Calculated properties

vdW-DF2 predicts that VMg5O6 [C2/m, #12] (remark: doubtful) has a hole effective mass (harmonic mean over directions) of 6.203 m0.
DFT-r2SCAN gives Ca3Mg2Cu2P4 [P-3m1] a hole effective mass (harmonic mean over directions) of 0.223 m0, a VRH shear modulus G of 51.22 GPa, an aggregate Young's modulus Y (VRH) of 123.8 GPa, an elastic stiffness coefficient c11 of 160.0 GPa and an elastic stiffness coefficient c12 of 45.17 GPa.
MS-B86bl gives CaSrBa2Te4 [I4/mmm, #139] a hole effective mass (harmonic mean over directions) of 0.411 m0 and an alloy formation enthalpy from the P4/mmm parent compounds BaSrTe2 and BaCaTe2 of -0.400 meV atom⁻¹.
DFT (LDA) gives InTlYCsI6 [R3, #146] a hole effective mass (harmonic mean over directions) of 0.889 m0.
HSEsol predicts that Cs2SrMnI4Br2 [I4/mmm] (remark: doubtful) has a hole effective mass (harmonic mean over directions) of 0.662 m0.
DFT-PBEsol gives PbPdTi [F-43m, #216] a hole effective mass (harmonic mean over directions) of 0.857 m0, a VRH shear modulus G of 41.49 GPa, an aggregate Young's modulus Y (VRH) of 111.7 GPa, an elastic stiffness coefficient c11 of 165.6 GPa and an elastic stiffness coefficient c12 of 98.69 GPa.
DFT-r2SCAN gives BiSr3Br3 [Pm-3m, #221] a hole effective mass (harmonic mean over directions) of 0.336 m0.
HLE16 predicts that InSiO3 [P-31m, #162] has a hole effective mass (harmonic mean over directions) of 1.253 m0.
DFT-r2SCAN gives CuNa2AsS4 [I-42m, #121] a hole effective mass (harmonic mean over directions) of 2.190 m0.
DFT-PBEsol gives Cd2Be3STe4 [R3m] a hole effective mass (harmonic mean over directions) of 0.367 m0, a VRH shear modulus G of 26.29 GPa, an aggregate Young's modulus Y (VRH) of 67.95 GPa, an elastic stiffness coefficient c11 of 90.75 GPa and an elastic stiffness coefficient c12 of 33.21 GPa.
DFT-PBEsol predicts that Ti2BiNaO6 [Imm2, #44] has a hole effective mass (harmonic mean over directions) of 1.366 m0.
DFT (LDA) predicts that Zn3Mg2SSe4 [R3m, #160] has a hole effective mass (harmonic mean over directions) of 0.319 m0.
DFT-r2SCAN predicts that Ga3InSbAs3 [Amm2, #38] (remark: doubtful: the gap is so narrow that the bands may be inverted) has a hole effective mass (harmonic mean over directions) of 0.063 m0.
mBJ gives Be2SnZn2S5 [Imm2] a hole effective mass (harmonic mean over directions) of 0.719 m0.
TASK gives Al2TeS2 [Cc, #9] a hole effective mass (harmonic mean over directions) of 1.093 m0.
AM05 gives Bi2Au2K3Cs [Pm, #6] (remark: doubtful) a hole effective mass (harmonic mean over directions) of 1.532 m0.
DFT-r2SCAN predicts that KYLuF7 [Amm2] (remark: doubtful) has a hole effective mass (harmonic mean over directions) of 6.915 m0.
DFT-r2SCAN predicts that ZnBa2O2ClBr [I4mm, #107] has a hole effective mass (harmonic mean over directions) of 0.764 m0.
OFR2 gives Y3O4I [P4/mmm, #123] a hole effective mass (harmonic mean over directions) of 1.152 m0.
optB86b-vdW gives LiSr2AuO4 [P4/mmm] a hole effective mass (harmonic mean over directions) of 1.321 m0.
DFT-r2SCAN predicts that AlZn2LiSe4 [I-4, #82] has a hole effective mass (harmonic mean over directions) of 0.446 m0.
optPBE-vdW gives Mg2CaAs2O8 [P-3, #147] (remark: doubtful) a hole effective mass (harmonic mean over directions) of 8.635 m0.
TASK predicts that HgMnMg2Te4 [P3m1, #156] (remark: not the ground state) has a hole effective mass (harmonic mean over directions) of 0.346 m0 and a largest on-site spin moment of 4.572 μB.
DFT-PBEsol gives ZnBaOSe [P6_3mc, #186] a hole effective mass (harmonic mean over directions) of 0.399 m0, a VRH shear modulus G of 25.00 GPa, an aggregate Young's modulus Y (VRH) of 65.30 GPa, an elastic stiffness coefficient c11 of 96.19 GPa and an elastic stiffness coefficient c12 of 50.22 GPa.
TASK predicts that IrAgRb2Cl6 [P-3m1, #164] has a hole effective mass (harmonic mean over directions) of 2.324 m0.
DFT (LDA) predicts that OsK2O2Br3Cl [Fmm2, #42] (remark: doubtful) has a hole effective mass (harmonic mean over directions) of 1.788 m0.
DFT-PBEsol gives NbLaCa2O6 [R3, #146] a hole effective mass (harmonic mean over directions) of 2.887 m0, a VRH shear modulus G of 49.03 GPa, an aggregate Young's modulus Y (VRH) of 129.7 GPa, an elastic stiffness coefficient c11 of 219.5 GPa and an elastic stiffness coefficient c12 of 111.2 GPa.
DFT-r2SCAN gives Cd2RbBO3Br2 [R32, #155] a hole effective mass (harmonic mean over directions) of 2.186 m0.
DFT-r2SCAN gives BiScBa2O6 [R-3, #148] (remark: doubtful) a hole effective mass (harmonic mean over directions) of 1.196 m0.
DFT-PBEsol predicts that Cd2Mg3S2Te3 [R3m] has a hole effective mass (harmonic mean over directions) of 0.326 m0.
DFT-PBEsol predicts that BaB2SiTe6 [P1] (remark: doubtful) has a hole effective mass (harmonic mean over directions) of 0.428 m0.
DFT-r2SCAN predicts that SnHgCuLiS4 [I-4, #82] has a hole effective mass (harmonic mean over directions) of 0.445 m0.